Relaxed structures from a DFT study of interstitial H at the As core of the 90° Shockley partial in AlAs (F-43m)

They can include metastable forms and reference structures, such as a clean host or a free molecule. Learned potentials proposed many of the starting structures, and made any amorphous part.

The defect in the dipole's cell (Al288As288H, charge +1), relaxed in r2SCAN:
577
Lattice="19.6482 -19.728 0.0167 22.0094 19.728 -0.0284 0 0 16.0645" pbc="T T T"
Al 22.744 -16.023 0.01
As 10.991 -10.254 0.019
As 17.987 -10.261 0.005
Al 20.312 -9.445 0.004
As 20.341 -6.984 0.005
As 27.228 -7.007 0.003
Al 22.66 -6.163 0.002
Al 29.538 -6.23 0.023
Al 8.61 -6.12 0.017
As 29.6 -3.758 0.02
As 36.277 -3.795 -0.005
As 8.518 -3.667 0.017
As 22.785 -3.698 -0.001
Al 3.817 -2.863 0.009
Al 18.21 -2.867 0
Al 1.109 0.416 0.011
Al 7.932 0.402 0.037
As 21.192 2.876 -0.005
Al 23.515 3.717 -0.009
Al 30.554 3.673 -0.014
Al 16.687 3.756 -0.001
As 30.651 6.137 0.034
As 16.755 6.199 0.007
As 23.634 6.174 -0.001
Al 19.049 7.003 0.001
Al 25.959 6.995 0.002
As 12.156 9.418 -0.01
As 19.067 9.455 0.007
As 25.999 9.456 0.001
Al 14.457 10.212 0.029
Al 21.366 10.283 -0.003
Al 28.323 10.286 0.011
As 21.324 12.743 -0.008
As 28.299 12.748 -0.005
Al 16.719 13.479 0
Al 23.631 13.568 -0.011
As 23.514 16.027 -0.025
Al 18.89 16.82 -0.022
As 3.441 -0.417 0.07
As 14.429 12.662 0.076
Al 31.915 -3.028 0.236
Al 13.977 0.615 0.25
As 32.471 -0.606 0.753
Al 11.652 0.605 1.36
As 34.774 -0.614 1.756
As 12.259 -3.574 1.858
As 28.757 -0.531 1.942
Al 24.361 0.426 1.935
As 10.97 2.93 1.92
As 16.995 -16.842 2.01
Al 19.314 -16.011 2.016
As 19.183 -13.555 2.014
As 26.069 -13.528 1.99
Al 14.536 -12.705 2.017
Al 21.498 -12.736 2.013
As 21.453 -10.279 2.01
As 28.339 -10.281 1.997
As 14.491 -10.243 2.012
Al 23.761 -9.456 2.011
Al 30.654 -9.533 2.01
Al 9.826 -9.391 2.034
Al 16.834 -9.428 2.016
As 30.642 -7.096 2.018
As 16.861 -6.965 2.02
As 23.781 -7 2.009
As 9.842 -6.903 2.022
Al 19.2 -6.154 2.015
Al 26.088 -6.207 2.007
Al 12.193 -6.055 1.952
As 5.032 -3.669 2.026
As 19.33 -3.693 2.019
As 26.167 -3.746 2.002
Al 35.15 -3.055 2.022
Al 28.468 -2.987 2.018
Al 21.667 -2.86 2.004
Al 14.703 -2.814 1.986
As 22.016 -0.409 1.987
Al 17.545 0.409 2.032
Al 39.337 0.43 1.968
As 4.232 2.868 1.998
As 17.767 2.87 2.007
As 24.683 2.877 1.992
Al 20.066 3.706 2.008
Al 27.036 3.691 2.003
Al 6.496 3.753 1.962
Al 13.236 3.792 1.97
Al 34.708 3.809 1.983
As 13.297 6.228 2.005
As 20.178 6.165 2.01
As 27.137 6.155 2.009
As 34.171 6.172 1.999
Al 8.718 7.005 1.957
Al 15.604 6.984 2.015
Al 22.484 7.002 2.009
As 15.613 9.43 2.033
As 22.521 9.463 2.008
As 29.515 9.452 2.021
Al 17.907 10.25 2.016
Al 24.836 10.293 2.008
As 17.868 12.707 2.017
As 24.81 12.756 2.001
Al 20.158 13.543 2.003
Al 27.131 13.597 2.004
As 20.042 16.003 1.988
Al 22.33 16.847 1.983
As 21.998 19.303 1.984
Al 32.932 -6.316 2.125
Al 7.359 -2.79 2.059
As 15.271 -0.421 2.063
Al 4.649 0.423 2.053
H 32.891 2.741 2.133
Al 29.475 6.972 2.051
As 7.026 -0.343 2.178
As 31.338 2.684 2.159
As 32.888 -3.872 2.272
Al 30.974 0.249 2.494
As 11.796 -0.389 3.674
Al 11.203 -2.758 3.928
As 38.129 -0.426 3.917
Al 27.672 0.397 3.919
Al 35.759 0.397 3.88
Al 9.869 3.78 3.95
As 20.452 -16.852 4.023
Al 22.756 -16.024 4.026
As 15.694 -13.555 4.024
As 22.635 -13.569 4.021
Al 18.027 -12.729 4.022
Al 24.935 -12.747 4.014
As 10.994 -10.266 4.034
As 17.987 -10.271 4.02
As 24.886 -10.296 4.016
Al 20.311 -9.452 4.019
Al 27.189 -9.505 4.01
Al 13.322 -9.388 4.019
As 27.181 -7.065 4.017
As 20.343 -6.993 4.018
As 13.339 -6.904 3.994
Al 29.496 -6.358 4.027
Al 22.658 -6.166 4.016
Al 15.701 -6.116 4.027
Al 8.684 -6.002 4.034
As 29.481 -3.937 4.014
As 15.802 -3.652 4.036
As 22.777 -3.706 4.013
As 8.715 -3.489 4.038
Al 3.796 -2.873 4.024
Al 25.091 -2.889 4.01
Al 18.184 -2.85 4.024
As 3.447 -0.421 4.016
As 25.377 -0.429 3.983
Al 1.132 0.422 3.998
Al 14.092 0.391 4.037
Al 20.915 0.422 4.028
As 28.169 2.832 4.044
As 14.325 2.863 3.964
As 21.206 2.876 4.012
As 35.502 2.854 4.048
As 7.567 3.011 3.996
Al 16.621 3.686 4.006
Al 23.528 3.714 4.006
Al 37.86 3.715 4.002
As 16.722 6.146 4.02
As 9.86 6.226 3.96
As 23.648 6.177 4.011
Al 12.157 7.01 4.008
Al 19.023 6.972 4.016
Al 25.972 7.008 4.017
As 12.151 9.448 4.018
As 19.053 9.429 4.019
As 26.022 9.477 4.012
Al 14.464 10.201 4.048
Al 21.353 10.268 4.016
Al 28.35 10.328 4.022
As 21.316 12.729 4.011
As 28.361 12.811 4.007
Al 16.721 13.493 4.034
Al 23.621 13.558 4.006
As 23.499 16.016 3.993
Al 18.886 16.843 3.986
As 36.286 -3.773 4.05
As 18.577 -0.409 4.08
As 30.649 6.122 4.086
Al 32.992 6.981 4.052
As 14.448 12.64 4.092
Al 31.694 -3.077 4.283
Al 8.049 0.612 4.271
Al 30.54 3.658 4.266
As 31.165 -0.662 4.832
Al 10.369 0.601 5.382
As 28.853 -0.637 5.794
As 34.804 -0.476 5.921
Al 39.312 0.417 5.941
As 10.982 2.934 5.936
As 16.982 -16.854 6.04
Al 19.304 -16.02 6.033
As 19.174 -13.563 6.033
As 26.067 -13.528 6.037
Al 14.531 -12.707 6.035
Al 21.491 -12.743 6.031
As 21.447 -10.285 6.03
As 28.34 -10.282 6.019
As 14.497 -10.243 6.019
Al 23.754 -9.463 6.022
Al 30.649 -9.514 6.046
Al 9.828 -9.392 6.045
Al 16.835 -9.432 6.027
As 16.87 -6.973 6.022
As 23.771 -7.009 6.026
As 9.842 -6.905 6.038
Al 19.205 -6.158 6.026
Al 26.08 -6.226 6.027
Al 12.191 -6.054 6.023
As 26.146 -3.773 6.026
As 5.009 -3.7 6.024
As 19.336 -3.701 6.021
As 12.25 -3.57 6.023
Al 28.452 -3.061 6.012
Al 21.671 -2.867 6.024
Al 35.126 -2.95 6.037
Al 7.323 -2.807 6.029
As 22.029 -0.419 6.031
Al 24.34 0.438 6.012
As 4.222 2.873 6.024
As 17.743 2.866 6.02
As 24.663 2.887 6.025
Al 13.268 3.723 5.98
Al 20.056 3.695 6.017
Al 27.002 3.711 6.036
Al 6.496 3.752 6.03
As 13.292 6.176 6.002
As 20.171 6.157 6.023
As 27.131 6.172 6.029
As 34.208 6.178 6.036
Al 8.72 7 5.98
Al 15.593 6.968 6.03
Al 22.481 6.991 6.019
As 22.518 9.453 6.021
As 29.51 9.473 6.037
Al 17.907 10.235 6.028
Al 24.833 10.28 6.02
As 17.876 12.688 6.03
As 24.8 12.741 6.012
Al 20.159 13.55 6.016
Al 27.12 13.574 6.01
As 20.039 16.015 5.999
Al 22.331 16.854 5.999
As 22.01 19.314 5.973
As 30.642 -7.073 6.056
Al 32.944 -6.314 6.115
Al 14.664 -2.791 6.063
As 6.751 -0.41 6.103
Al 4.479 0.413 6.063
Al 17.375 0.419 6.073
Al 34.273 3.726 6.067
Al 29.468 7.001 6.074
As 15.609 9.417 6.053
As 32.913 -3.871 6.206
As 14.992 -0.347 6.185
As 31.951 2.833 6.186
Al 32.59 0.445 6.488
As 10.223 -0.406 7.681
Al 10.838 -2.783 7.936
Al 27.928 0.417 7.925
Al 35.962 0.397 7.887
As 20.443 -16.855 8.043
Al 22.744 -16.023 8.044
As 15.688 -13.552 8.043
As 22.638 -13.562 8.039
Al 18.019 -12.728 8.043
Al 24.929 -12.703 8.031
As 17.982 -10.266 8.039
As 24.9 -10.253 8.033
Al 27.211 -9.463 8.026
Al 13.328 -9.418 8.033
Al 20.307 -9.448 8.038
As 20.341 -6.986 8.038
As 27.229 -7.007 8.036
As 13.368 -6.949 8.008
Al 22.66 -6.162 8.036
Al 8.61 -6.119 8.049
Al 15.719 -6.143 8.032
As 36.276 -3.796 8.026
As 8.518 -3.666 8.049
As 15.851 -3.689 8.028
As 22.789 -3.698 8.034
Al 3.816 -2.863 8.041
Al 18.209 -2.868 8.034
Al 25.109 -2.87 8.028
As 18.579 -0.426 8.027
As 25.552 -0.421 7.956
As 38.262 -0.434 7.974
Al 1.106 0.416 8.047
Al 20.893 0.425 8.017
As 35.477 2.835 8.037
As 7.632 2.876 8.009
As 21.19 2.877 8.03
As 28.239 2.859 8.005
As 14.404 3.013 8.015
Al 23.513 3.718 8.031
Al 37.807 3.716 8.019
Al 9.887 3.763 7.951
Al 16.686 3.757 8.031
As 9.857 6.206 7.983
As 16.755 6.199 8.039
As 23.634 6.175 8.032
Al 12.163 6.975 8.011
Al 19.049 7.003 8.033
Al 25.96 6.995 8.039
Al 32.986 6.988 8.045
As 12.156 9.416 8.023
As 19.067 9.455 8.04
As 25.999 9.456 8.033
Al 21.365 10.284 8.029
Al 28.323 10.288 8.046
As 21.323 12.744 8.026
As 28.299 12.749 8.027
Al 16.719 13.479 8.031
Al 23.631 13.569 8.021
As 23.513 16.027 8.009
Al 18.884 16.826 8.011
As 10.991 -10.257 8.055
Al 29.537 -6.228 8.057
As 29.602 -3.757 8.054
As 3.439 -0.417 8.103
Al 7.933 0.402 8.07
Al 30.626 3.642 8.144
As 30.652 6.122 8.072
Al 14.458 10.209 8.063
As 14.431 12.657 8.111
Al 31.917 -3.03 8.266
Al 13.976 0.615 8.282
As 32.472 -0.616 8.776
Al 11.652 0.605 9.392
As 34.775 -0.617 9.783
As 12.259 -3.574 9.89
As 16.981 -16.842 10.042
Al 19.3 -16.011 10.047
As 19.181 -13.556 10.046
As 26.07 -13.527 10.022
Al 21.495 -12.735 10.045
As 14.479 -10.273 10.045
As 21.455 -10.277 10.043
As 28.339 -10.281 10.03
Al 23.763 -9.451 10.043
Al 30.654 -9.532 10.043
Al 16.819 -9.442 10.048
As 23.789 -6.993 10.042
Al 19.196 -6.158 10.047
Al 26.098 -6.191 10.04
Al 12.193 -6.054 9.984
As 26.194 -3.726 10.035
Al 21.667 -2.86 10.038
Al 14.702 -2.814 10.018
As 28.847 -0.478 9.978
As 22.019 -0.41 10.02
Al 24.365 0.428 9.969
Al 39.321 0.432 10
As 4.236 2.868 10.029
As 10.97 2.93 9.953
As 17.765 2.87 10.039
As 24.692 2.878 10.024
Al 34.198 3.595 10.048
Al 20.062 3.708 10.041
Al 27.054 3.686 10.034
Al 6.499 3.753 9.993
Al 13.236 3.792 10.003
As 34.154 6.089 10.033
As 13.298 6.228 10.038
As 20.177 6.166 10.042
As 27.14 6.153 10.041
Al 8.719 7.005 9.989
Al 15.604 6.984 10.048
Al 22.483 7.003 10.041
As 22.521 9.464 10.04
Al 17.907 10.252 10.049
Al 24.836 10.294 10.04
As 24.81 12.757 10.033
Al 20.156 13.546 10.035
Al 27.131 13.598 10.036
As 20.037 16.007 10.02
Al 22.326 16.849 10.015
As 21.987 19.304 10.016
Al 14.485 -12.75 10.05
Al 9.827 -9.388 10.066
As 30.643 -7.096 10.05
As 16.858 -6.975 10.053
As 9.842 -6.9 10.055
As 5.032 -3.668 10.058
As 19.33 -3.696 10.052
Al 35.148 -3.051 10.051
Al 28.498 -2.941 10.052
Al 7.359 -2.79 10.091
As 15.27 -0.421 10.095
Al 4.649 0.422 10.085
Al 17.543 0.41 10.065
Al 29.48 6.972 10.082
As 15.613 9.429 10.067
As 29.515 9.454 10.053
As 17.866 12.708 10.05
Al 32.932 -6.315 10.158
As 7.026 -0.343 10.21
As 31.767 2.782 10.186
As 32.89 -3.875 10.302
Al 31.074 0.411 10.508
As 11.795 -0.388 11.707
Al 27.695 0.414 11.93
Al 35.738 0.417 11.92
As 20.456 -16.852 12.047
As 15.687 -13.56 12.05
Al 24.936 -12.745 12.046
As 24.888 -10.293 12.048
Al 27.191 -9.501 12.041
Al 13.32 -9.391 12.043
As 27.185 -7.059 12.048
As 20.345 -6.993 12.049
As 13.339 -6.906 12.025
Al 22.66 -6.164 12.047
As 29.49 -3.925 12.042
As 22.785 -3.703 12.043
Al 25.101 -2.882 12.038
Al 11.203 -2.757 11.96
As 3.446 -0.421 12.047
As 25.398 -0.424 12.009
As 38.112 -0.423 11.951
Al 1.13 0.422 12.027
As 14.325 2.863 11.997
As 21.204 2.877 12.042
As 35.457 2.863 12.032
As 7.568 3.011 12.029
Al 16.62 3.686 12.039
Al 23.526 3.715 12.031
Al 37.805 3.709 12.011
Al 9.869 3.78 11.982
As 9.861 6.226 11.992
As 23.648 6.178 12.042
Al 12.158 7.01 12.041
Al 19.023 6.973 12.048
Al 25.973 7.008 12.044
Al 32.989 6.977 12.039
As 26.022 9.478 12.043
Al 21.353 10.269 12.048
As 21.315 12.729 12.042
As 28.361 12.813 12.039
Al 23.621 13.559 12.037
As 23.499 16.017 12.024
Al 18.88 16.848 12.018
Al 22.759 -16.023 12.055
As 22.637 -13.568 12.052
Al 18.018 -12.733 12.051
As 10.993 -10.266 12.065
As 17.985 -10.274 12.051
Al 20.309 -9.453 12.05
Al 29.5 -6.349 12.057
Al 15.7 -6.118 12.057
Al 8.684 -6 12.065
As 36.281 -3.771 12.083
As 15.801 -3.653 12.068
As 8.715 -3.488 12.07
Al 3.795 -2.872 12.056
Al 18.183 -2.85 12.055
As 18.576 -0.409 12.111
Al 14.091 0.391 12.07
Al 20.913 0.423 12.058
As 28.21 2.84 12.064
As 16.722 6.146 12.054
As 30.649 6.117 12.112
As 12.151 9.448 12.05
As 19.053 9.43 12.052
Al 14.464 10.203 12.081
Al 28.35 10.33 12.05
As 14.447 12.642 12.126
Al 16.72 13.496 12.067
Al 30.613 3.637 12.169
Al 31.699 -3.052 12.303
Al 8.049 0.612 12.303
As 31.182 -0.629 12.835
Al 10.369 0.601 13.415
As 28.87 -0.627 13.809
As 16.991 -16.853 14.031
As 14.498 -10.242 14.048
Al 28.461 -3.05 14.039
As 34.803 -0.474 13.968
Al 24.342 0.438 14.031
Al 39.313 0.416 13.962
As 10.982 2.934 13.969
As 24.662 2.887 14.046
Al 13.268 3.723 14.013
Al 20.056 3.695 14.047
Al 27.002 3.711 14.032
As 13.292 6.176 14.034
As 34.209 6.179 14.043
Al 8.721 7.001 14.012
Al 22.481 6.991 14.05
As 24.8 12.741 14.044
Al 20.159 13.55 14.048
Al 27.12 13.574 14.042
As 20.04 16.015 14.028
Al 22.331 16.854 14.03
As 22.011 19.314 14.003
Al 19.31 -16.019 14.053
As 19.177 -13.561 14.06
As 26.067 -13.527 14.069
Al 14.532 -12.706 14.055
Al 21.493 -12.742 14.061
As 21.449 -10.283 14.06
As 28.34 -10.281 14.05
Al 23.756 -9.461 14.053
Al 30.65 -9.512 14.076
Al 9.828 -9.39 14.069
Al 16.836 -9.431 14.056
As 30.642 -7.07 14.086
As 16.871 -6.973 14.052
As 23.774 -7.006 14.057
As 9.842 -6.904 14.07
Al 32.941 -6.305 14.145
Al 19.206 -6.157 14.056
Al 26.083 -6.221 14.058
Al 12.191 -6.053 14.052
As 26.154 -3.767 14.055
As 5.009 -3.7 14.055
As 19.337 -3.701 14.051
As 12.25 -3.57 14.054
Al 21.672 -2.866 14.052
Al 35.124 -2.948 14.073
Al 7.323 -2.807 14.061
Al 14.663 -2.791 14.094
As 6.751 -0.41 14.134
As 22.031 -0.419 14.058
Al 4.48 0.413 14.093
Al 17.375 0.419 14.104
As 4.222 2.874 14.055
As 17.744 2.866 14.052
Al 34.276 3.726 14.054
Al 6.496 3.752 14.062
As 20.172 6.158 14.055
As 27.13 6.172 14.059
Al 15.593 6.968 14.063
Al 29.466 7.003 14.086
As 15.609 9.417 14.086
As 22.518 9.453 14.053
As 29.509 9.475 14.066
Al 17.907 10.236 14.061
Al 24.833 10.28 14.051
As 17.876 12.689 14.062
As 32.906 -3.859 14.234
As 14.992 -0.347 14.217
As 31.955 2.834 14.196
Al 32.584 0.448 14.521
As 10.223 -0.406 15.713
Al 27.917 0.406 15.932
Al 35.984 0.368 15.927
As 13.369 -6.946 16.039
Al 10.838 -2.783 15.968
As 25.542 -0.422 15.981
As 38.282 -0.44 16.007
Al 20.895 0.425 16.045
As 35.55 2.83 15.999
As 7.631 2.876 16.042
As 28.198 2.855 16.024
As 14.405 3.013 16.048
Al 37.881 3.727 16.021
Al 9.887 3.763 15.983
As 9.857 6.207 16.015
Al 12.163 6.976 16.043
Al 32.99 6.995 16.031
As 20.443 -16.854 16.069
As 22.639 -13.562 16.07
As 15.699 -13.543 16.068
Al 18.032 -12.72 16.071
Al 24.929 -12.703 16.063
As 24.9 -10.254 16.064
Al 27.211 -9.464 16.058
Al 13.331 -9.413 16.057
Al 15.721 -6.141 16.062
As 15.851 -3.687 16.059
Al 25.104 -2.873 16.054
As 18.58 -0.425 16.058
